DFT results

Calculations on the band of the O-H stretch of OH bonded to Si (one mode per cell) at the reacting site after the step O-H* + MoO2Cl2 → O-MoO2Cl* + HCl on Si(100)-(2×1), with one OH and one H on each dimer, and every OH on the same side of the row (1.2 nm² cell) with rev-vdW-DF2 (remark: the product may have lower forms) yield a harmonic wavenumber of 3655 cm-1.
Calculations on the band of the Si-O stretch of O bonded to Hf and Si (mixed with the symmetric Hf-O stretch of O bonded to Hf and Si; the higher in wavenumber of 2 such; one mode per cell) at the reacting site after the step O-H* + O-HfCl3* → (O)2HfCl2* + HCl (earlier: HfCl4 binds at O-H and loses Cl as HCl) on OH-terminated amorphous SiO2 (4.1 OH nm⁻²) (lateral cell size 1.5 nm²) with r²SCAN+rVV10 (remark: such values missed their lab check in r2SCAN+rVV10; one small patch, and a learned potential made the glass; the product may have lower forms) yield a harmonic wavenumber of 1076 cm-1 and a harmonic wavenumber with D in place of H of 1075 cm-1.